formula & symmetry & system & functional & remark & result \\
\hline
MgZrNi2 & P4/mmm & - & LDA & - & DOS within ~0.2 eV of E_F 0.641 states/eV per atom; mean magnitude of the group velocity on the Fermi surface 4.715 10⁵ m/s \\
Pb2SnSiAs4 & I-4 & on the lattice of Cd2SnSiAs4 & GGA-PBEsol & - & DOS within ~0.2 eV of E_F 0.335 states/eV per atom \\
tetragonal Ti4IrAg & P4/mmm & at 2 GPa & vdW-DF3-opt2 & - & DOS within ~0.2 eV of E_F 0.533 states/eV per atom \\
tetragonal TiMo5Pt2 & P-4m2 & - & BEEF-vdW & - & DOS within ~0.2 eV of E_F 1.150 states/eV per atom \\
cubic MgHfRhGa & F-43m & - & N12-SX & - & DOS within ~0.2 eV of E_F 0.356 states/eV per atom; mean magnitude of the group velocity on the Fermi surface 6.276 10⁵ m/s \\
cubic NbRu2Zn & Fm-3m & at 10 GPa & HSE & - & DOS within ~0.2 eV of E_F 0.604 states/eV per atom; mean magnitude of the group velocity on the Fermi surface 4.752 10⁵ m/s \\
trigonal Ga3AsBi2 & P3m1 & - & HSE & - & DOS within ~0.2 eV of E_F 0.045 states/eV per atom \\
tetragonal Ge3Te & P4/mmm & - & r²SCAN & doubtful & DOS within ~0.2 eV of E_F 0.442 states/eV per atom; mean magnitude of the group velocity on the Fermi surface 8.380 10⁵ m/s \\
tetragonal FeCoNi2 & P4/mmm & -2% biaxial strain in the (001) plane & OFR2 & - & DOS within ~0.2 eV of E_F 0.515 states/eV per atom; mean magnitude of the group velocity on the Fermi surface 4.208 10⁵ m/s; spin polarisation of the electronic states near the Fermi level -37.32 %; highest spin moment of any atom 2.750 μB; strain energy per atom 10.88 meV per atom; mean biaxial stress (tension positive) -7.977 GPa \\
SrTiIr & P4/nmm & - & r²SCAN & - & DOS within ~0.2 eV of E_F 1.042 states/eV per atom; intraband plasma frequency ω_p (isotropic average) 2.675 eV; free-carrier plasma energy in the ab plane 3.150 eV; Drude plasma frequency for light polarized along c 1.271 eV; direction-averaged ρλ 18.74 10⁻¹⁶ Ω m²; ab-plane ρ × λ 13.84 10⁻¹⁶ Ω m² \\
tetragonal TiCo4Ag3 & I4/mmm & - & optB88-vdW+SOC & - & DOS within ~0.2 eV of E_F 1.152 states/eV per atom; highest spin moment of any atom 1.291 μB; maximum absolute local orbital moment 0.094 μB \\
orthorhombic AuPd3In2 & Amm2 & - & GGA-PBEsol & - & DOS within ~0.2 eV of E_F 0.311 states/eV per atom; Hill shear modulus 34.73 GPa; Hill Young's modulus E_H 96.82 GPa; intraband plasma frequency ω_p (isotropic average) 5.584 eV; direction-averaged ρλ 14.18 10⁻¹⁶ Ω m²; Poisson's ratio from the Hill-averaged bulk and shear moduli 0.394 \\
monoclinic Ca2HfVSb4 & P2/m & - & HSE & - & DOS within ~0.2 eV of E_F 0.228 states/eV per atom; spin polarisation of the electronic states near the Fermi level 15.60 %; highest spin moment of any atom 2.190 μB \\
orthorhombic Hf3TiIn & Imm2 & +3% uniaxial strain along [100] & GGA-PBEsol & - & DOS within ~0.2 eV of E_F 1.022 states/eV per atom; strain energy per atom 2.793 meV per atom; uniaxial stress (tension positive) 1.488 GPa \\
ScAgCuSn & F-43m & - & r2SCAN+rVV10 & - & DOS within ~0.2 eV of E_F 0.297 states/eV per atom; mean magnitude of the group velocity on the Fermi surface 8.066 10⁵ m/s \\
Cu5Sn & C2/m & on the lattice of Pt5Sn & GGA-PBEsol & - & DOS within ~0.2 eV of E_F 0.320 states/eV per atom \\
orthorhombic WTa2Ru5 & Fmm2 & - & GGA-PBEsol & - & DOS within ~0.2 eV of E_F 0.854 states/eV per atom; Hill shear modulus 68.71 GPa; Hill Young's modulus E_H 191.1 GPa; Poisson's ratio from the Hill-averaged bulk and shear moduli 0.391; longitudinal wave velocity of the polycrystalline aggregate 5.081 km s⁻¹; transverse wave speed c_T in a polycrystalline solid 2.151 km s⁻¹ \\
TiIrRuGe & I-4m2 & on the lattice of TiIrCoGe & GGA-PBEsol & - & DOS within ~0.2 eV of E_F 0.419 states/eV per atom; mean magnitude of the group velocity on the Fermi surface 5.793 10⁵ m/s \\
BaScIn2 & P4/mmm & - & GGA-PBEsol & - & DOS within ~0.2 eV of E_F 0.742 states/eV per atom; mean magnitude of the group velocity on the Fermi surface 3.839 10⁵ m/s \\
tetragonal RhPt2Zn & I-4m2 & - & rev-vdW-DF2 & - & DOS within ~0.2 eV of E_F 1.271 states/eV per atom; mean magnitude of the group velocity on the Fermi surface 2.062 10⁵ m/s \\
SrPd2Al3 & P6/mmm & - & LDA & - & DOS within ~0.2 eV of E_F 0.608 states/eV per atom \\
cubic V3W5 & Im-3m & - & optB88-vdW & - & DOS within ~0.2 eV of E_F 0.547 states/eV per atom \\
cubic CdSc3C & Pm-3m & - & HSE & - & DOS within ~0.2 eV of E_F 0.910 states/eV per atom \\
trigonal ZrNi2P2 & P-3m1 & - & r²SCAN & doubtful: the average over energy may be far from the value at the Fermi level itself, and can even change the other way & DOS within ~0.2 eV of E_F 0.720 states/eV per atom \\